{"formula": "Fr2KYBr6", "sg": "Fm-3m", "case": "(110) surface, 16.5 Å film", "xc": "SG4", "remark": "doubtful: it includes the strain energy of another functional's geometry", "E_surf [J m⁻²]": 0.09}